DFT results

r²SCAN+rVV10 predicts that a wurtzite Al₀.₆₇Sc₀.₃₃N(0001) film sandwiched between two Pt(111) electrodes under short-circuit boundary conditions (8 cation planes thick, ordered alloy with zigzag chains of the rarer cation, fcc Pt strained to fit the film, abrupt single-domain model, polarized from bottom to top, with one N moved from the film's outermost layer into the electrode at the top interface, one per 55 Å², neutral cell, planes counted from the interface that the polarization points away from) (remark: not checked against measurements) has an out-of-plane polar displacement of cations relative to anions in cation layer 1 of 0.41 Å, an out-of-plane polar displacement of cations relative to anions in cation layer 2 of 0.48 Å, an out-of-plane polar displacement of cations relative to anions in cation layer 3 of 0.48 Å, an out-of-plane polar displacement of cations relative to anions in cation layer 4 of 0.48 Å, an out-of-plane polar displacement of cations relative to anions in cation layer 5 of 0.48 Å and an out-of-plane polar displacement of cations relative to anions in cation layer 6 of 0.48 Å.

r²SCAN+rVV10 predicts that the WSi₂(110)/w-AlN(0001)/WSi₂(110) heterostructure under short-circuit boundary conditions (8 cation planes thick, tetragonal WSi2 strained to fit the film, abrupt single-domain model, polarized from bottom to top, with one N moved from the film's outermost layer into the electrode at the bottom interface, one per 75 Å², neutral cell, planes counted from the interface that the polarization points away from) (remark: not checked against measurements; an electrode reconstructed) has an out-of-plane polar displacement of cations relative to anions in cation layer 1 of 0.56 Å, an out-of-plane polar displacement of cations relative to anions in cation layer 2 of 0.59 Å, an out-of-plane polar displacement of cations relative to anions in cation layer 3 of 0.59 Å, an out-of-plane polar displacement of cations relative to anions in cation layer 4 of 0.59 Å, an out-of-plane polar displacement of cations relative to anions in cation layer 5 of 0.59 Å and an out-of-plane polar displacement of cations relative to anions in cation layer 6 of 0.59 Å.

r²SCAN+rVV10 predicts that a slab of hexagonal wurtzite Al₀.₇₅Y₀.₂₅N(0001) in contact on both sides with the (0001) surface of short-circuited hafnium electrodes (8 cation planes thick, ordered alloy with zigzag chains of the rarer cation, hcp Hf strained to fit the film, single domain, planes counted from the interface that the polarization points away from) (remark: not checked against measurements; the electrode is strained by up to 5.0%; an interface reacted) has an out-of-plane polar displacement of cations relative to anions in cation layer 1 of 2.23 Å, an out-of-plane polar displacement of cations relative to anions in cation layer 2 of 0.59 Å, an out-of-plane polar displacement of cations relative to anions in cation layer 3 of 0.58 Å, an out-of-plane polar displacement of cations relative to anions in cation layer 4 of 0.58 Å, an out-of-plane polar displacement of cations relative to anions in cation layer 5 of 0.58 Å and an out-of-plane polar displacement of cations relative to anions in cation layer 6 of 0.59 Å.

r²SCAN+rVV10 gives a wurtzite-structured ZnO(0001) thin film with nitrogen-terminated MoN(0001) top and bottom electrodes shorted together (8 cation planes thick, NiAs-type MoN strained to fit the film, abrupt single-domain model, planes counted from the interface that the polarization points away from) (remark: not checked against measurements; an electrode reconstructed) an out-of-plane polar displacement of cations relative to anions in cation layer 1 of 0.18 Å, an out-of-plane polar displacement of cations relative to anions in cation layer 2 of 0.50 Å, an out-of-plane polar displacement of cations relative to anions in cation layer 3 of 0.58 Å, an out-of-plane polar displacement of cations relative to anions in cation layer 4 of 0.60 Å, an out-of-plane polar displacement of cations relative to anions in cation layer 5 of 0.61 Å and an out-of-plane polar displacement of cations relative to anions in cation layer 6 of 0.62 Å.

r²SCAN+rVV10 gives a shorted capacitor of wurtzite Al0.67Sc0.33N (0001) on Ti-ended TiN(111) and under W(110) (8 cation planes thick, ordered alloy with zigzag chains of the rarer cation, rock-salt TiN and bcc W strained to fit the film, abrupt single-domain model, polarized toward the top interface, planes counted from the interface that the polarization points away from) (remark: not checked against measurements; the bottom electrode is strained by up to 5.6%) an out-of-plane polar displacement of cations relative to anions in cation layer 1 of 0.63 Å, an out-of-plane polar displacement of cations relative to anions in cation layer 2 of 0.52 Å, an out-of-plane polar displacement of cations relative to anions in cation layer 3 of 0.53 Å, an out-of-plane polar displacement of cations relative to anions in cation layer 4 of 0.54 Å, an out-of-plane polar displacement of cations relative to anions in cation layer 5 of 0.53 Å and an out-of-plane polar displacement of cations relative to anions in cation layer 6 of 0.53 Å.

r²SCAN+rVV10 predicts that a RuAl(110)/Pca2_1-Hf₀.₅Zr₀.₅O₂(001)/RuAl(110) heterostructure under short-circuit boundary conditions (8 cation planes thick, ordered alloy, CsCl-type RuAl strained to fit the film, abrupt single-domain model, polarization counted from cubic fluorite, with 1/2 O added for each outermost cation at its top interface, polarized away from the top interface, planes counted from the interface that the polarization points away from) (remark: not checked against measurements) has an out-of-plane polar displacement of cations relative to anions in cation layer 1 of 0.30 Å, an out-of-plane polar displacement of cations relative to anions in cation layer 2 of 0.27 Å, an out-of-plane polar displacement of cations relative to anions in cation layer 3 of 0.29 Å, an out-of-plane polar displacement of cations relative to anions in cation layer 4 of 0.29 Å, an out-of-plane polar displacement of cations relative to anions in cation layer 5 of 0.29 Å and an out-of-plane polar displacement of cations relative to anions in cation layer 6 of 0.29 Å.

r²SCAN+rVV10 gives the short-circuited Pt/BaTiO₃/Pt heterostructure (tetragonal P4mm film, all layers (001)-oriented) (17 cation planes thick, ending in TiO2, fcc Pt strained to fit the film, abrupt single-domain model, with Al in place of all the outermost cations at its top interface, polarized toward the top interface, reached by spontaneous reversal from the opposite polarity, planes counted from the interface that the polarization points away from) (remark: not checked against measurements) an out-of-plane polar displacement of cations relative to anions in cation layer 1 of 0.03 Å, an out-of-plane polar displacement of cations relative to anions in cation layer 2 of 0.10 Å, an out-of-plane polar displacement of cations relative to anions in cation layer 3 of 0.11 Å, an out-of-plane polar displacement of cations relative to anions in cation layer 4 of 0.09 Å, an out-of-plane polar displacement of cations relative to anions in cation layer 5 of 0.11 Å and an out-of-plane polar displacement of cations relative to anions in cation layer 6 of 0.09 Å.

r²SCAN+rVV10 predicts that the Ru/o-Hf₀.₅Zr₀.₅O₂/Ru stack in short circuit ((111)-oriented Pca2_1 film, (0001)-oriented metal) (6 cation planes thick, ordered alloy, hcp Ru strained to fit the film, abrupt single-domain model, polarization counted from cubic fluorite, with Ta in place of the metal of the electrode's first plane at its top interface, polarized toward the top interface, planes counted from the interface that the polarization points away from) (remark: not checked against measurements; the film became distorted at an interface) has an out-of-plane polar displacement of cations relative to anions in cation layer 1 of 0.12 Å, an out-of-plane polar displacement of cations relative to anions in cation layer 2 of 0.15 Å, an out-of-plane polar displacement of cations relative to anions in cation layer 3 of 0.14 Å, an out-of-plane polar displacement of cations relative to anions in cation layer 4 of 0.14 Å, an out-of-plane polar displacement of cations relative to anions in cation layer 5 of 0.14 Å and an out-of-plane polar displacement of cations relative to anions in cation layer 6 of 0.08 Å.